Calculated properties

- Hf2TiAl3 in P63/mmc: DFT-PBEsol formation enthalpy -0.37 eV/atom
- In4Ag7AuBi2Sb2 in #8: DFT-PBEsol (remark: doubtful: the cell and its end members may not have kept one structure) formation energy referenced to the Amm2 phases of In2Au4BiSb and In2Ag4BiSb 0.615 meV atom⁻¹
- (010) Ba3In2Bi4 surface in #12, slab thickness = 4.9 Å: DFT-PBEsol workfunction 3.07 eV
- Ca3Pt2Ga4 in #12, aluminum atom occupying a platinum lattice site, 1/6 substitution: hybrid DFT (HSE06) substitutional energy 1.75 eV
- ordered PtTe0.5Se1.5 in #26: MS1 calculated band-gap energy 0.00 eV
- Cd3SSe2 in Cc, (010) surface, 6.4 Å film: HISS calculated lowest direct band-gap energy E_dir 2.757 eV
- Ta2Pd4Hg3 in C2/m: DFT-PBEsol unit-cell parameter a 8.891 Å, lattice constant b 3.996 Å, cell length c 8.857 Å, calculated density 15.32 g cm⁻³, nearest-neighbor distance averaged over all atoms 2.783 Å, conventional unit cell angle β 106.9 degrees
- Ta7W5 in #65: DFT (r2SCAN) density of states within about 0.4 eV of the Fermi energy 0.792 states/eV per atom
- U3Al2Si3 in #108, niobium atom occupying a uranium lattice site (10-fold site), 1/12 substitution: AM05 (remark: doubtful: the result may owe much to the strain of another method's geometry) near-EF spin polarization 10.41 %, total spin moment per cell 2.772 μ_B, highest spin moment of any atom 1.326 μ_B
- (110) full-Heusler TiMn2Ge surface, slab thickness = 6.1 Å: DFT-PBEsol (remark: doubtful) nearest-neighbor distance averaged over all atoms 2.466 Å, film thickness measured between the outermost atomic centers 4.265 Å, shortest nearest-neighbor distance 2.432 Å
- BiNO4 in Aem2: MACE-MPA-0+D3(BJ) (machine-learned potential) G_Hill 18.06 GPa, Young's modulus E in the Hill approximation 46.62 GPa, νH 0.291
- Zr2VFe3 in P63/mmc, (10-10) surface, 8.7 Å film: DFT (r2SCAN) (remark: doubtful) net magnetization 0.70 μB per atom
- TiRu2NiAl2 in #99: r²SCAN+SOC density of states within about 0.4 eV of the Fermi energy 0.386 states/eV per atom
- Ba2CaMg3 in P4/mmm, Sr substituting for Ca, 1 in 4: DFT-PBEsol substitutional energy 0.04 eV
- BaMgBiH in #156, neutral bismuth vacancy, 32-atom host supercell: hybrid DFT (HSE06) calculated HOMO-LUMO gap 0.000 eV
- ZrTi2Pd4Sb4 in #121: DFT-PBEsol formation energy referenced to the I-42m phases of Zr3Pd4Sb4 and Ti3Pd4Sb4 8.969 meV atom⁻¹